Calculated properties

gas-phase dissociative ionization e⁻ + Ir(C5Me5) → Ir⁺ + C5Me5 + 2 e⁻ | ωB97M-V//ωB97X-D3(BJ) (remark: not checked against measurements; a ground state's spin is unsure) | thermochemical threshold E$_{th}$(0 K): 11.83 eV
non-crystalline InGaZnO$_4$ formed by cooling at 3 kelvin per picosecond, O atom (bonded to 2 In, 1 Ga and 1 Zn; 3.49 Å from the defect) at an O vacancy (charge 0; the missing O was bonded to 1 Ga and 3 Zn; nearest metals Ga at 1.6 Å, Zn at 1.8 Å, Zn at 1.8 Å, Zn at 3.1 Å and Ga at 3.4 Å) | r2SCAN (remark: such values missed their lab check; a learned potential made the glass; the sign means little, as η is near 1) | C_Q(¹⁷O): 2.27 MHz | asymmetry η$_Q$ of the quadrupole coupling tensor: 0.90
amorphous In-Ga-Zn oxide (In:Ga:Zn = 2:3:1), O atom (neighbours Ga at 1.96 Å (which has 4 O), Ga at 2.00 Å (5 O), Zn at 2.01 Å (4 O), In at 2.31 Å (6 O); 2.58 Å from the defect) at interstitial H (charge 0; as H on metal; nearest metals Zn at 1.9 Å, Zn at 1.9 Å, In at 2.8 Å, In at 3.0 Å and Ga at 3.2 Å) | LAK on r2SCAN geometries (remark: a learned potential made the glass; this form is never the stable one in HSE06) | ¹⁷O isotropic hfcc: -32.2 MHz | smallest-magnitude principal value of the ¹⁷O hyperfine tensor: -18.0 MHz | intermediate-magnitude principal component of the oxygen-17 hyperfine interaction: -18.5 MHz | principal ¹⁷O hyperfine coupling constant of largest magnitude: -60.0 MHz
HF-aided aqueous reaction of water with the SiO$_2$ model cluster Si(OSiH$_3$)(OH)$_2$-OSiH$_3$ that breaks the Si–O bond, 1 M etchant, 3 more waters treated explicitly, associative channel | LC-ωPBE-D3(BJ)/SMD//B3LYP-D4 (remark: this method missed its lab check) | relative Gibbs energy of the pre-reactive complex (25 °C, separated reactants as zero): 23.6 kJ/mol | ΔG of TS1 for Si-O bond formation at 25 °C with respect to the separate reactants: 69.9 kJ/mol | ΔG(INT1, adduct) at 25 °C relative to separated reactants: 65.3 kJ/mol | Gibbs energy ΔG at 25 °C of transition state 2 (3 hydrogen transfers) referenced to infinitely separated reactants: 88.0 kJ/mol | relative free energy at 25 °C of the adduct formed as the second intermediate, with the sum of the isolated reactants set to zero: 89.8 kJ/mol | relative free energy ΔG of the adduct INT3 at 25 °C with the separated reactants as reference: 88.7 kJ/mol
clean ($\bar{1}$11) face of ZrO$_2$ in the monoclinic phase, surface Zr atom (bonded to 6 O, and to O of the adsorbate; 1.4 Å below the adsorbate-free surface's top heavy atom; one of 3 alike) beside intact adsorbed Mo(CO)6, surface coverage 0.75 nm⁻² | HSE06 ΔSCF on r2SCAN+rVV10 geometries (remark: its lab check passed, but had no case like this; less sure, as electrons probably drifted into a level that the hole pulls down; less sure for a transition metal in a compound) | ΔE$_B$(Zr 3d5/2) relative to the substrate line: 0.05 eV
Pd in Fm$\bar{3}$m, no. 225, C–vacancy complex, C in 5-fold Pd coordination | r2SCAN (remark: run without spin, though r2SCAN would give the crystal moments; rough, from a coarse k-mesh) | Ω$_{rel}$: 2.8 Å^3
[Ru(C$_2$H$_8$N$_2$)$_2$(H$_2$O)$_2$]³⁺(aq), octahedral, doublet, ligand bound by 4 amine N; ligand, in any protonation state: ethylenediamine | ωB97M-V/SMD//B3LYP-D4 with no outer waters | Ru charge in Knizia's intrinsic atomic orbital scheme: 1.24 e | mean intrinsic atomic orbital charge per ethylenediamine ligand: 0.66 e | IAO charge per coordinated H2O (avg.): 0.21 e | most positive H atomic charge (IAO): 0.451 e | Ru atomic spin density: 1.00
splitting of SiH$_3$OH* into SiH$_3$* and OH* on the Mo$_5$Si$_3$(110) surface with silicon as the outermost layer | harmonic transition-state theory on rev-vdW-DF2 (remark: this method missed its lab check on barriers) | log10 of the forward rate constant in s⁻¹ at 200 °C: 0.1 | log10 of the forward rate constant in s⁻¹ at 300 °C: 2.3 | log10 of the forward rate constant in s⁻¹ at 400 °C: 3.8 | log10 of the reverse rate constant in s⁻¹ at 300 °C, per site at unit coverages: 0.2 | log10 γ at 300 °C, γ = reaction probability per gas-surface collision: -3.0
non-crystalline In$_2$O$_3$, In atom (bonded to 5 O; 3.07 Å from the defect) at interstitial H (charge -1; as H on metal; nearest metals In at 1.7 Å, In at 2.0 Å, In at 3.0 Å, In at 3.1 Å and In at 3.1 Å) | LAK on r2SCAN geometries (remark: such values missed their lab check, which had only other elements; a learned potential made the glass; usually not the lowest form at this charge; includes a lasting rearrangement of the glass; the sign means little, as η is near 1) | nuclear quadrupole interaction constant C_Q(¹¹⁵In): -221 MHz
the second transition state in the aqueous cleavage of the Si-F bond of SiH2(SiH3)-F (a cluster model of silicon after a halogen's etch) by water (helped by HF), 3 further explicit waters, etchant at 1 mol/L, associative path; at this point: Si-F breaks and 2 H transfers | ωB97M-V/SMD//B3LYP-D4 | Wiberg bond order between the central Si and the leaving F: 0.32 | charge of the central Si in Knizia's intrinsic atomic orbital scheme: 0.87 e | IAO charge on the leaving F: -0.61 e
clean tungsten (110) surface, HfCl4 adsorbed on a full inhibitor layer of 1-hexyne (bound by BuCCH → C6H9* + ½ H2; 5.4 per nm²), less one molecule per cell,, surface cell area 1.48 nm² | r2SCAN+rVV10 | closest Hf···H contact, Hf of the molecule to H of an inhibitor: 3.44 Å | Hf height of the precursor above the pristine layer's top heavy atom: 2.1 Å | net Bader charge on the adsorbed molecule: 0.01 e
aqueous cleavage of the Si-N bond of Si(SiH3)(NH2)2-NHSiH3 (a cluster model of silicon-rich nitride) by OH⁻, 1 M etchant, 3 more waters treated explicitly, associative channel | ωB97M-V/SMD//B3LYP-D4 (remark: this method missed its lab check; the change with temperature is unreliable; ωB97M-V's Si-N barriers are far below those from measured etch rates) | activation free energy at 80 °C (largest rise from the reactants or any earlier minimum): 62.7 kJ/mol | decadic logarithm of the Eyring–Polanyi rate per bond in s⁻¹ at 80 °C with etchant at 1 mol dm⁻³: 3.6
monoclinic HfO$_2$, zirconium dopant on a hafnium site (Zr$_{\mathrm{Hf}}$) | DD-RSH-CAM (remark: less sure for a partly filled d or f shell) | trap level E$_t$ − E$_v$ (0/-): 6.31 eV | trap depth E$_c$ − E$_t$ (0/-): 0.47 eV
ilmenite modification of LaScO$_3$, R$\bar{3}$, stress-free | r2SCAN+rVV10 (remark: not checked against measurements; the ilmenite-type cell's phonons weren't tested) | shortest cell length: 5.678 Å | second-longest lattice constant: 5.678 Å | longest lattice parameter: 15.273 Å | formula unit volume V$_{fu}$: 71.07 Å^3 | greatest distance of any atom from its ideal site: 0.14 Å
Si(100) slab with H surface coverage of 10.2 atoms per square nanometre, built from the bare p(2×2) surface with buckled dimers, 1.18 nm² supercell | r2SCAN+rVV10 (remark: a rebuilt layer, which a real surface needn't reach) | q_Si from Bader analysis before modification, averaged over surface Si that will bond to 1 added H: -0.01 e | q_Si from Bader analysis, averaged over surface Si with 1 bonded added H, after modification: 0.69 e | average backbond length to Si before the modification for surface Si bound to 1 of the added H (intact backbonds only): 2.352 Å | mean bond distance from surface Si carrying 1 added H to its back-bonded Si neighbours, intact bonds, after modification: 2.376 Å
aqueous-phase reaction of Y(OH)$_2$(OHf(OH)$_3$)(H$_2$O) with H$_2$O to give Hf(OH)$_4$ and Y(OH)$_3$(H$_2$O), solutes in molecular (undissociated) form, 1 M in pure water, implicit solvation only | LC-ωPBE-D3(BJ)/SMD//B3LYP-D4 (remark: checked against only a few measurements) | Gibbs free energy of reaction at 25 °C: 10.7 kJ/mol